Computed values

Q: What does PBE give for MoHfPbO6 (F-43m)?
A: The electron effective mass is 0.50 electron masses.